ordered Sc0.125Al0.875N in Cm, Si-on-N substitution, alloy with ordered site occupancy, 2a crystallographic site with 4 adjacent aluminum atoms, 1.94 Å away on average by HSE06 (remark: not checked against measurements) => ZPL for capture of a valence-band hole (initial charge state -1) 2.74 eV, relaxation energy E_rel (hole capture, initial charge -1) 0.62 eV, mean phonon energy E_ph for capture of a hole by the -1 charge state 73 meV, lower bound to the Huang-Rhys S factor for hole capture at a centre in charge state -1 8.4, classical nonradiative hole-trapping barrier (defect charge -1 before capture) 1.82 eV, vertical emission energy for radiative hole capture by the -1 state 2.12 eV
hydroxylated m-HfO2(-111) with 2.3 terminal and 2.3 bridging OH groups per nm², band of the bend of OH bonded to two Hf (the highest in wavenumber of 5 such; one mode per cell) at the reacting site before the step O-H* + O-HfCl3* → (O)2HfCl2* + HCl (earlier: HfCl4 binds at O-H and loses Cl as HCl), 1.3 nm² surface cell by rev-vdW-DF2 (remark: not checked against measurements) => out-of-plane IR intensity per cell 0.7 km/mol
B2 ScAg, r2SCAN lattice parameters and atomic positions by r2SCAN + spin-orbit coupling + Boltzmann transport with a constant mean free path (remark: the same calculation in r2SCAN missed its lab check) => initial slope dρ_H/dB of the ordinary Hall resistivity at 295 K (negative if electron-like) 0.499 ×10⁻¹⁰ m³/C
tungsten (W) in Im-3m, Cl interstitial, p(HCl) = p(H2) = 1 bar, assuming no compound formation by r2SCAN (remark: not checked against measurements) => log10 of the chlorine solubility (atoms per host atom) at 100 °C -131.7, log10 of the chlorine solubility (atoms per host atom) at 400 °C -75.2, log10 of the chlorine solubility (atoms per host atom) at 800 °C -48.9
gaseous BH(NHMe)2, name: bis(methylamino)borane by ωB97M-V without VV10//ωB97X-D3(BJ) (remark: not checked against measurements) => mean static electronic polarisability 8.95 Å3
6-atom Ru cluster on bare CoSi2(111), ending in a Si-Co-Si trilayer, best structure from the search, no reaction with the substrate by r2SCAN+rVV10 (remark: this method missed its lab check; rests on an intact structure that is metastable against reacting with the surface; the flat form isn't level) => E_frag (4 + 2 atoms, fragments adsorbed) -0.57 eV, E_frag (3 + 3 atoms, fragments adsorbed) -0.57 eV
acac_ad + CH3OH_ad → Hacac_ad + CH3O_ad on the (111) surface of Pt, Hacac: acetylacetone (enol), acac: acetylacetonate by rev-vdW-DF2 (remark: this method missed its lab check; the top lies below the separated reactants or products) => barrier height from the separately adsorbed reactants 0.19 eV
single Ru adatom on a 1-ML pseudomorphic Co overlayer on Cu(100) by PBEsol (remark: the added element's arrangement is assumed) => shortest interatomic distance to Co at the top of the lowest hopping barrier 2.20 Å, saddle-point height over the outermost atom of the clean surface, lowest-energy hopping path 1.50 Å, Bader charge at the transition state of the lowest-barrier hop -0.08 e, abs(m_s) of the adatom from Hirshfeld partitioning, saddle point of the lowest-barrier hop 1.90 Bohr magnetons
non-crystalline In–Ga–Zn oxide with [In]:[Ga]:[Zn] = 3:1:1, Zn atom (bonded to 4 O; 3.26 Å from the defect) at an O vacancy (charge 0; the missing O was bonded to 3 In; nearest metals In at 1.7 Å, In at 2.0 Å, In at 2.6 Å, Zn at 3.3 Å and In at 3.6 Å) by r2SCAN (remark: such values missed their lab check; a learned potential made the glass) => nuclear quadrupole coupling constant C_Q of ⁶⁷Zn 19.9 MHz, EFG asymmetry parameter η 0.19
Nb(N(CH3)2)(ads) on NbSi2(10-12) with outermost Si layer by optB88-vdW//rev-vdW-DF2 (remark: the same calculation in rev-vdW-DF2 missed its lab check) => E_f (vs. Nb(s), CH4(g), NH3(g), H2(g)) 0.64 eV
α-quartz SiO2 in P3221, Pt on Si's site, charge +1, spin 1/2, about C2 symmetry, nucleus: Si with 4 O at 1.60 to 1.62 Å, 5.63 Å from the atom with the most spin, mean of 2 alike by PBEsol on HSE06 geometries (remark: the ground state is unsure; the isotropic part lacks core polarization) => ²⁹Si a_iso 0.80 MHz, ²⁹Si dipolar hyperfine coupling T (A∥ = a_iso + 2T) -0.15 MHz
bixbyite indium oxide in Ia-3, missing In atom, ground-state structure at each charge state q by HSE06 (remark: not checked against measurements) => lowest diagonal component of the elastic dipole tensor in its principal axes, for charge state -3 and a Fermi level at the valence band edge (positive if it swells the crystal) 8.5 eV, elastic dipole tensor, middle principal component, q = -3, E_F at VBM, positive if the defect expands the lattice 8.5 eV, elastic dipole tensor, max. principal value (q = -3, E_F at VBM, > 0 for expansion) 14.5 eV